BeCdSeTe (P3m1, no. 156); GGA-PBEsol (remark: doubtful); mean electronic dielectric constant ε_∞: 7.471; n_avg (long-wavelength limit, mean over directions): 2.733
Au2Rh2Y3Zn (Ama2, no. 40); r²SCAN; volume per atom: 20.6 Å^3/atom
Cd2PbSe3 (C2/c, no. 15), V_Cd^{0} defect (site 1 of 2), 36-atom cell, from the pure elements; r2SCAN+SOC (remark: doubtful: it includes the strain energy of another functional's geometry); defect formation energy: 2.00 eV
(110)-oriented PdSrTe surface (I41md, no. 109), 18.8 Å film; optB88-vdW (remark: doubtful: it includes the strain energy of another functional's geometry); surface energy: 0.63 J/m^2
(10-10)-oriented AlAs2In2P surface (P-3m1, no. 164), 10.0 Å film; HSE; DOS within ~0.2 eV of E_F: 0.205 states/eV per atom
CoSTe (P3m1, no. 156), ultrathin sheet, 2 layers; rVV10; DOS within ~0.2 eV of E_F: 0.593 states/eV per atom
BaSr2TiAl2O9 (P-3m1); r²SCAN (remark: doubtful: the average over energy may be far from the value at the Fermi level itself, and can even change the other way); DOS within ~0.4 eV of E_F: 0.619 states/eV per atom
(110)-oriented GaIr2Ti8 surface (C2/m, no. 12), 8.2 Å film; LDA; DOS within ~0.2 eV of E_F: 1.200 states/eV per atom